* Rb2NaNbSe4 (Fddd): r2SCAN+rVV10 shifted to the HSE06 gap long-wavelength refractive index 2.13, clamped-ion dielectric permittivity ε(∞) 4.54, RI at 589 nm 2.30, double refraction at long wavelengths 0.032, optical birefringence at 589 nm 0.043, Abbe number Vd 7.3
* PdBrCl (P2_1/c): r2SCAN+rVV10 shifted to the HSE06 gap long-wavelength refractive index 2.76, clamped-ion dielectric permittivity ε(∞) 7.62, RI at 589 nm 3.61, double refraction at long wavelengths 0.408, optical birefringence at 589 nm 1.225, energy at which direct absorption first reaches 1 per micrometre 2.34 eV
* YNiPuO6 (P-31c): r2SCAN+U shifted to the HSE06 gap long-wavelength refractive index 2.32, clamped-ion dielectric permittivity ε(∞) 5.37, RI at 589 nm 2.50, double refraction at long wavelengths 0.135, optical birefringence at 589 nm 0.185, energy at which direct absorption first reaches 1 per micrometre 2.74 eV
* Ba2PdUO6 (C2/m): r2SCAN shifted to the HSE06 gap long-wavelength refractive index 2.20, clamped-ion dielectric permittivity ε(∞) 4.85, RI at 589 nm 2.31, double refraction at long wavelengths 0.180, optical birefringence at 589 nm 0.243, Abbe number Vd 13
* Ca3GeO (Pnma): r2SCAN shifted to the HSE06 gap long-wavelength refractive index 3.46, clamped-ion dielectric permittivity ε(∞) 12.0, RI at 589 nm 3.39, double refraction at long wavelengths 0.015, optical birefringence at 589 nm 0.037, energy at which direct absorption first reaches 1 per micrometre 0.70 eV
* ThP2S6 (P4_2/m): r2SCAN+rVV10 shifted to the HSE06 gap long-wavelength refractive index 2.30, clamped-ion dielectric permittivity ε(∞) 5.28, RI at 589 nm 2.41, double refraction at long wavelengths 0.155, optical birefringence at 589 nm 0.174, Abbe number Vd 16
* K3AmF7 (Cm): r2SCAN shifted to the HSE06 gap long-wavelength refractive index 1.44, clamped-ion dielectric permittivity ε(∞) 2.07, RI at 589 nm 1.45, double refraction at long wavelengths 0.029, optical birefringence at 589 nm 0.031, Abbe number Vd 58
* Ca4SiBr4 (C2/m): r2SCAN+rVV10 shifted to the HSE06 gap long-wavelength refractive index 2.35, clamped-ion dielectric permittivity ε(∞) 5.53, RI at 589 nm 2.80, double refraction at long wavelengths 0.204, optical birefringence at 589 nm 0.189, energy at which direct absorption first reaches 1 per micrometre 1.08 eV
* C2H18MnN2O12S2 (P-1): r2SCAN+U+rVV10 shifted to the HSE06 gap long-wavelength refractive index 1.55, clamped-ion dielectric permittivity ε(∞) 2.39, RI at 589 nm 1.56, double refraction at long wavelengths 0.021, optical birefringence at 589 nm 0.021, Abbe number Vd 81
* C16H19N2Sb (P-1): r2SCAN+rVV10 shifted to the HSE06 gap long-wavelength refractive index 1.87, clamped-ion dielectric permittivity ε(∞) 3.49, RI at 589 nm 1.94, double refraction at long wavelengths 0.211, optical birefringence at 589 nm 0.253, Abbe number Vd 12
* Sr2CaI6 (C2/m): r2SCAN+rVV10 shifted to the HSE06 gap long-wavelength refractive index 1.89, clamped-ion dielectric permittivity ε(∞) 3.56, RI at 589 nm 1.94, double refraction at long wavelengths 0.017, optical birefringence at 589 nm 0.019, Abbe number Vd 25
* TlSc2PuO8 (Cmmm): r2SCAN shifted to the HSE06 gap long-wavelength refractive index 2.33, clamped-ion dielectric permittivity ε(∞) 5.43, RI at 589 nm 2.49, double refraction at long wavelengths 0.155, optical birefringence at 589 nm 0.197, energy at which direct absorption first reaches 1 per micrometre 2.84 eV
* C12H22N10O8 (P-1): r2SCAN+rVV10 shifted to the HSE06 gap long-wavelength refractive index 1.76, clamped-ion dielectric permittivity ε(∞) 3.11, RI at 589 nm 1.84, double refraction at long wavelengths 0.393, optical birefringence at 589 nm 0.526, Abbe number Vd 11
* AgNiF3 (R-3): r2SCAN+U shifted to the HSE06 gap long-wavelength refractive index 1.63, clamped-ion dielectric permittivity ε(∞) 2.65, RI at 589 nm 1.65, double refraction at long wavelengths 0.005, optical birefringence at 589 nm 0.004, Abbe number Vd 43
* C7H10N2O2 (P-1): r2SCAN+rVV10 shifted to the HSE06 gap long-wavelength refractive index 1.70, clamped-ion dielectric permittivity ε(∞) 2.89, RI at 589 nm 1.74, double refraction at long wavelengths 0.342, optical birefringence at 589 nm 0.398, Abbe number Vd 23
* CsAgPuCl5 (C2/c): r2SCAN+rVV10 shifted to the HSE06 gap long-wavelength refractive index 1.68, clamped-ion dielectric permittivity ε(∞) 2.84, RI at 589 nm 1.71, double refraction at long wavelengths 0.030, optical birefringence at 589 nm 0.031, Abbe number Vd 40